First-principles data

CaCo4P3 (space group #123) by r2SCAN → magnetic moment 0.00 μB/atom
BaAu2Se2 (space group #92) by r2SCAN → magnetic moment 0.00 μB/atom
stannous fluoride (space group #107) by optB86b-vdW → magnetic moment 0.00 μB/atom
zinc telluride (space group #161) by PBE → magnetic moment 0.00 μB/atom
V2MoRuP4 (space group Pc) by r2SCAN → magnetic moment 0.00 μB/atom
MoNi2P3 (space group #187) by r2SCAN → magnetic moment 0.00 μB/atom
Na3Fe6O10 (space group #8) by r2SCAN+U (remark: the magnetic order is undecided) → magnetic moment 0.18 μB/atom
Cs2ZnCo2S4 (space group #134) by r2SCAN → magnetic moment 0.00 μB/atom
SrCu2O2 (space group #122) by r2SCAN → magnetic moment 0.00 μB/atom
Ni2BeSi (space group #4) by PBE → magnetic moment 0.00 μB/atom
MgZnBe2Se4 (space group #6) by r2SCANh → magnetic moment 0.00 μB/atom
PbMnO(BO3) (space group #62) by PBEsol → magnetic moment 0.00 μB/atom
Al2SiO5 (space group P-1) by r2SCAN → magnetic moment 0.00 μB/atom
cubic perovskite CsHgF3 by r2SCAN+rVV10 → magnetic moment 0.00 μB/atom
Hg2CdF4 (space group #166) by PBE → magnetic moment 0.00 μB/atom
Fe2V2O7 (space group C2/m) by r2SCAN → magnetic moment 0.73 μB/atom
Pb5O2F6 (space group #8) by PBE → magnetic moment 0.00 μB/atom
H3PO (space group #160) by r2SCAN+D4 → magnetic moment 0.00 μB/atom
Sc3Os (space group #223) by r2SCAN → magnetic moment 0.55 μB/atom
CaNiIr (space group #74) by r2SCAN → magnetic moment 0.07 μB/atom
K2SrSn4 (space group #63) by PBE → magnetic moment 0.00 μB/atom
Cd2GeSiAs4 (space group #82) by r2SCAN+rVV10 → magnetic moment 0.00 μB/atom
tantalum nitride (space group #140) by r2SCAN → magnetic moment 0.00 μB/atom
Fe3Cr5S12 (space group #1) by r2SCAN → magnetic moment 0.50 μB/atom
sodium perrhenate (space group #125) by r2SCAN → magnetic moment 0.00 μB/atom
MgP2N4 (space group #7) by r2SCAN → magnetic moment 0.00 μB/atom
calcite-type nickel carbonate by r2SCAN → magnetic moment 0.00 μB/atom
TlAg3Se2 (space group C2/m) by PBE → magnetic moment 0.00 μB/atom
HgF2 (space group P63/mmc) by PBE → magnetic moment 0.00 μB/atom
sodium nickel oxide (space group #63) by r2SCAN+U → magnetic moment 0.00 μB/atom
Ca2ZnP2 (space group #36) by r2SCAN → magnetic moment 0.00 μB/atom
U3CS (space group #156) by r2SCAN (remark: the magnetic order is undecided) → magnetic moment 0.00 μB/atom